Computed values

## monoclinic HfO2 (#14), O_i-Zr_Hf associate, charge +2, C1 symmetry, atom: the defect's O, with 2 O and 2 Hf as neighbours
RPBE at r2SCAN's lattice results
largest wavenumber from the one-atom partial Hessian (rest of the lattice frozen): 584 cm-1

## alpha-quartz SiO2 (P3221), Ga on Si's site next to N on O's site, charge 0, C1 symmetry, atom: the defect's N, with 1 Si and 1 Ga as neighbours
HSE06 at r2SCAN's lattice results
largest wavenumber from the one-atom partial Hessian (rest of the lattice frozen): 744 cm-1

## beta-Si3N4, P_Si-C_Si associate, charge -3, C1 symmetry, atom: the defect's P, with 3 N and 1 C as neighbours
r2SCAN results
remark: the defect has a further local mode, which wasn't calculated; further local modes may be missing
largest wavenumber from the one-atom partial Hessian (rest of the lattice frozen): 778 cm-1
middle principal Einstein frequency of the atom with the rest of the lattice held fixed: 600 cm-1
ν̃_E (softest axis, all other atoms fixed): 503 cm-1

## diamond cubic Si, Mg_i defect, charge +2, Td symmetry, atom: the defect's Mg, with 10 Si as neighbours
RPBE at r2SCAN's lattice results
ωE (stiffest axis, all other atoms clamped, 64-site cell, 1 k-point): 316 cm-1

## 4H-SiC, B_i defect, 4H polytype, charge +3, C3v symmetry, atom: the defect's B, with 4 C and 6 Si as neighbours
r2SCAN results
largest wavenumber from the one-atom partial Hessian (rest of the lattice frozen): 525 cm-1
middle principal Einstein frequency of the atom with the rest of the lattice held fixed: 521 cm-1
ν̃_E (softest axis, all other atoms fixed): 517 cm-1